Relaxed structures from a DFT study of the aqueous cleavage of the Si-C bond of SiF3-CH2OH (a cluster model of a low-k film, as made or after a plasma) by OH⁻; 3 further explicit waters

They can include metastable forms and fragments. Learned potentials proposed many of the starting structures.

The reactants' complex (1 C, 3 F, 10 H, 5 O and 1 Si atoms, charge -1, singlet), relaxed in B3LYP-D4 in a continuum of water:
20
pbc="F F F"
O -0.618 -0.248 0.333
C -0.821 0.985 0.975
Si 0.404 2.238 0.389
F 0.281 3.663 1.112
F 1.926 1.787 0.604
F 0.295 2.554 -1.177
O -0.609 -0.405 -2.262
O -2.357 -2.042 1.078
O 1.656 -1.426 0.762
O 2.158 -0.845 -1.951
H -0.846 0.46 -2.627
H -1.837 1.402 0.798
H -0.726 0.916 2.08
H -0.665 -0.294 -1.253
H -2.096 -2.313 1.969
H -1.675 -1.342 0.808
H 0.749 -0.978 0.644
H 1.461 -2.363 0.903
H 2.098 -1.091 -1.001
H 1.222 -0.658 -2.186

The products' complex (1 C, 3 F, 10 H, 5 O and 1 Si atoms, charge -1, singlet), relaxed in B3LYP-D4 in a continuum of water:
20
pbc="F F F"
O -1.258 -0.293 -1.693
C -1.458 -1.589 -1.133
Si 1.496 0.315 1.627
F 2.715 1.108 2.407
F 1.648 -0.959 2.761
F 1.344 1.649 0.572
O 1.886 -0.726 0.399
O 1.385 -0.024 -2.236
O -0.083 0.606 2.136
O -1.948 1.404 0.326
H -1.509 0.379 -1.01
H -1.194 -2.335 -1.896
H -2.512 -1.739 -0.842
H 0.402 -0.059 -2.099
H -0.402 -0.02 2.803
H 1.572 0.891 -2.493
H -0.818 -1.747 -0.248
H 1.794 -0.367 -0.513
H -1.272 1.169 1.01
H -1.788 2.337 0.122

An intermediate (1 C, 3 F, 10 H, 5 O and 1 Si atoms, charge -1, singlet), relaxed in B3LYP-D4 in a continuum of water:
20
pbc="F F F"
O 0.382 1.8 -1.235
C 0.941 0.473 -1.15
Si -0.277 -0.952 -1.402
F 0.875 -2.055 -0.746
F -0.253 -1.81 -2.807
F -1.449 0.115 -2.125
O 1.799 -1.64 1.884
O -0.327 2.335 1.361
O -0.628 -0.281 2.272
O -1.381 -1.424 -0.23
H -0.433 1.733 -1.761
H 1.408 0.378 -0.158
H 1.76 0.368 -1.887
H 1.606 -1.863 0.954
H -0.115 2.22 0.401
H -1.165 2.822 1.375
H -0.53 0.659 1.991
H -0.965 -0.731 1.469
H -2.259 -1.032 -0.351
H 1.008 -1.117 2.145

An intermediate (1 C, 3 F, 10 H, 5 O and 1 Si atoms, charge -1, singlet), relaxed in B3LYP-D4 in a continuum of water:
20
pbc="F F F"
O 0.331 1.983 -0.365
C 0.68 1.464 0.947
Si -0.365 -0.057 1.519
F -1.5 0.77 2.471
F 0.704 -0.27 2.843
F -1.043 -1.577 1.894
O 0.955 -1.24 0.436
O -1.381 0.025 0.06
O -0.994 -0.993 -2.403
O 1.55 0.012 -1.886
H -0.54 1.585 -0.561
H 1.755 1.224 0.926
H 0.558 2.273 1.69
H 0.548 -2.09 0.206
H -1.159 -0.68 -1.471
H -2.315 -0.129 0.259
H 0.734 -0.364 -2.288
H -1.008 -1.961 -2.35
H 1.231 0.861 -1.498
H 1.258 -0.839 -0.428
